First-principles data

compound & method & remark & reaction threshold energy from thermochemistry at 0 K [eV] \\
\hline
gas-phase dissociative ionization e⁻ + MoO2Cl(OtBu) → MoOCl(OtBu) + O⁺ + 2 e⁻ & r2SCAN-D4//ωB97X-D3(BJ) & not checked against measurements & 20.36 \\
the gas-phase dissociative ionization e⁻ + Ta(NtBu)Br → Ta(NtBu) + Br⁺ + 2 e⁻ & ωB97M-V//ωB97X-D3(BJ) & not checked against measurements; includes a large, rough spin-orbit shift; a ground state's spin is unsure; spin-contaminated & 15.50 \\
gas-phase dissociative electron attachment e⁻ + AlMe(SiH3) → Al(SiH3)⁻ + CH3 & r2SCAN-D4//ωB97X-D3(BJ) & not checked against measurements & 1.28 \\
gas-phase dissociative electron attachment e⁻ + Al(vinyl)Cl → AlCl + C2H3⁻ & B2GP-PLYP-D3(BJ)//ωB97X-D3(BJ) & not checked against measurements & 1.24 \\
gas-phase dissociative electron attachment e⁻ + FeMe2 → FeMe⁻ + CH3 & CCSD(T)//ωB97X-D3(BJ) & not checked against measurements & 1.84 \\
gas-phase DEA reaction MoF4Cl2 + e⁻ → MoF4Cl⁻ + Cl & PBE0-D3(BJ)//ωB97X-D3(BJ) & not checked against measurements & -1.70 \\
the gas-phase dissociative ionization e⁻ + InMe2(NH2) → InMe(NH2)⁺ + CH3 + 2 e⁻ & PBE0-D3(BJ)//ωB97X-D3(BJ) & not checked against measurements & 8.84 \\
gas-phase dissociative electron attachment e⁻ + Zn(NMe2)2 → Zn(NMe2) + NMe2⁻ & PBE0-D3(BJ)//ωB97X-D3(BJ) & not checked against measurements & 2.41 \\